formula  symmetry  system  experimental value  theory  result
hcp Co  P63/mmc  -  saturation moment per atom = 1.72 μB (from saturation magnetisation)  optB88-vdW  magnetic moment 1.55 μB per atom
ZrTiN2(11-20) slab  P-6m2, hexagonal  slab thickness = 6.1 Å  -  DFT (PBEsol)  density of states within about 0.2 eV of the Fermi level 0.582 states/eV per atom